Simulation summary

r2SCAN+rVV10 predicts that SiF3-adsorbed α-cristobalite SiO2 (101) surface, 4.9 single silanol groups/nm² (coverage 0.61 per nm², intact) (remark: at best metastable, as a reacted form is lower in r2SCAN+rVV10) has a Q_Bader(adsorbate), net of -0.02 e, a vacuum level shift upon adsorption of 0.25 eV and an adsorbate spin magnetic moment from Hirshfeld partitioning (absolute value) of 0.81 μ_B. r2SCAN+rVV10//rev-vdW-DF2 gives adsorbed Si2 on Si-terminated tetragonal MoSi2(112) (remark: the same calculation in rev-vdW-DF2 missed its lab check; the surface itself rearranges) a formation energy w.r.t. SiH4(g) + H2(g) of -0.23 eV.